Computed values

Task: estimate the PBEsol result for Si5Ge2CSn2 in Imm2 (remark: doubtful: the cell and its end members may not have kept one structure).
Answer: energy of mixing from Si5Ge3Sn2 and Si5C3Sn2 in the Imm2 structure 2.378 meV/atom